Simulation summary

| Crystal | System | Theory | Remark | Segregation energy at the most stable site, relative to the most stable site in bulk Mo (negative = bound) [eV] |
|---|---|---|---|---|
| Sc at the Σ13 (510)[001] symmetric tilt grain boundary in bcc Mo | 1.32 solute atoms per nm² | RPBE | the same calculation in r2SCAN missed its lab check | -1.02 |